First-principles data

Formula; Space group; System; Functional; Remark; Result
C/Rh(111) (single adatom); -; -; DFT-PBEsol; not checked against measurements; energy change on adsorbing an isolated atom on the surface (negative if bound) -7.965 eV
amorphous mixed oxide of indium, gallium and zinc in the atomic proportions 1:4:1; -; "O atom (bonded to 2 Ga and 2 Zn; 2.70 Å from the defect) at interstitial H (charge -1; as H on metal; nearest metals Ga at 1.7 Å, Zn at 1.9 Å, Ga at 2.5 Å, Ga at 2.6 Å and Ga at 3.2 Å)"; DFT (r2SCAN); "not checked against measurements; a learned potential made the glass; usually not the lowest form at this charge; without the cell's charged background, about 0.2 eV higher per unit of positive charge; with the core hole its sign may differ"; "O 1s binding energy shift without final-state effects, relative to the O average in the defect-free film 0.36 eV; initial-state chemical shift of the O 1s XPS binding energy from the same atom's defect-free value -0.13 eV"
polar orthorhombic (Pca21) Hf0.5Zr0.5O2 with Sn on 6.25% of the cation sites; -; (001) film at +2% biaxial strain, one quasi-random Hf15Zr15Sn2O64 cell; r2SCAN+rVV10; -; mean anion polar displacement (fluorite reference) 0.246 Å
hexagonal La2O3; No. 164; Si_La–V_La pair, charge -2, C1 but nearly Cs symmetry, local vibrational mode: the 3rd highest of 5; DFT (r2SCAN); its lab check passed, but had no case like this; "harm. freq. 816 cm^-1; harmonic wavenumber for ²⁸Si → ³⁰Si isotopic substitution at the Si atom of the defect 804 cm^-1"
amorphous Ga-Zn oxide (Ga:Zn = 5:1); -; "Ga atom (bonded to 4 O; 2.98 Å from the defect) at interstitial H (charge -1; as H on metal; nearest metals Ga at 1.5 Å, Zn at 2.2 Å, Ga at 2.7 Å, Ga at 3.0 Å and Ga at 3.3 Å)"; DFT (r2SCAN); "such values missed their lab check; a learned potential made the glass; usually not the lowest form at this charge; includes a lasting rearrangement of the glass"; "⁷¹Ga C_Q -17.4 MHz; asymmetry ηQ of the quadrupole coupling tensor 0.89"
bare wurtzite ZnO(10-10); -; ordered monolayer of the thiol C7H8S (R-SH → RS* + H*, R = benzyl, H* on a surface anion), 3.98 molecules per nm², 2 per cell; rev-vdW-DF2; this kind of calculation missed its lab check; height of the monolayer's topmost atom above that of the uncoated surface, excluding hydrogen atoms 6.6 Å
bare monoclinic ZrO2(001); -; ordered monolayer of the amine C10H6F17N (R-NH2 → RNH2*, R = 1H,1H,2H,2H-perfluorodecyl), 1.86 molecules per nm², 1 per cell; rev-vdW-DF2; -; "n(gauche) for the tail bonds 0 per cell; mean number of adsorbate–substrate bonds 1 per molecule; N–Zr adsorption bond length (N of the molecule, Zr of the surface) 2.40 Å"
Ni3Sn4; C2/m; -; r2SCAN+SOC + Boltzmann transport; the same calculation in r2SCAN missed its lab check; "λxx at 295 K from ρλ divided by the phonon-limited resistivity, along a 10.1 nm; electron mean free path at 295 K, as ρλ over the phonon-limited resistivity, yy, along b 11.0 nm; phonon-limited electron mean free path along zz at 295 K, estimated as ρλ/ρ 10.2 nm; current-weighted mean free path λxx at 295 K (along a) 11.3 nm; current-weighted electronic mean free path along b (yy) at T = 295 K 12.2 nm; ⟨λ⟩_zz at 295 K, current-weighted 11.1 nm"
TaAl3; No. 139; (110) cleavage, D022 structure, with a stepped cut in a cell of 5.42 × 8.50 Å; DFT (r2SCAN); not checked against measurements; relaxed W_sep (two-surface total, lowest-energy r2SCAN geometry found) 4.07 J m⁻²
TaC; Fm-3m; Ga migration by the vacancy mechanism, on C's site, paired with a vacancy of C; DFT (r2SCAN); -; "Bader charge on Ga in the most stable configuration -0.97 e; magnetic moment of Ga in the lowest-energy state 0 μ_B; defect relaxation volume in the ground state 9.1 Å3; d_min(Ga-Ta) in the lowest-energy configuration 2.40 Å"
the gas-phase dissociative electron attachment e⁻ + CoCp(NCMe) → CoCp⁻ + MeCN; -; NCMe: acetonitrile; B2GP-PLYP-D3(BJ)//ωB97X-D3(BJ); "not checked against measurements; a ground state's spin is unsure; spin-contaminated; a structure keeps a stray imaginary mode"; thermochemical reaction threshold ΔE(0 K) 0.14 eV
NH2/NH-terminated a-Si3N4 (4.3 NH2 nm⁻², 4.3 NH nm⁻²); -; etch step (*N)3SiF + HF(g) + HF(g) → (*N)2SiF2 + *NH + HF(g) (HF breaking the Si-N back bond, with a second HF as the proton's relay), at the Si that starts bonded to F at 1.60, N at 1.73, N at 1.76 and N at 1.78 Å, whose 1.78 Å bond breaks, 1.16 nm² cell; rev-vdW-DF2//r2SCAN+rVV10; "not checked against measurements; a proton is already shared or passed in the adsorbed state; one patch of a glass that a learned potential made; one site of one small amorphous model; the surface is metastable, as it has a lower form"; co-adsorption energy of the two reactant molecules (negative if bound) -1.56 eV
amorphous Ti36W24N40; -; melt-quenched; r2SCAN on PBEsol geometries; "its elements have begun to separate, so it may depend on the cell's size; a learned potential made the glass"; density of states at the Fermi level 0.44 states/(eV atom)
CdSe; P63mc; wurtzite structure, in tension along [0001], other stresses relaxed; DFT (r2SCAN); -; E (small strain) 58 GPa
Ru2Al3; I4/mmm; Os migration by the vacancy mechanism, on Al's site, paired with a vacancy of Al; optB86b-vdW on r2SCAN geometries; "not checked against measurements; the host rearranges differently round the pair and the lone vacancy; in the lowest pair an atom of Ru has filled the Al vacancy and left its own site empty"; impurity–vacancy binding energy (positive if attractive) 0.66 eV
B interstitial in a-Ti47N33O20; -; relaxed from the largest voids, mean over sites; RPBE on r2SCAN geometries; "not checked against measurements; a learned potential made the glass"; formation energy in the B-rich limit (bulk B reference) 0.86 eV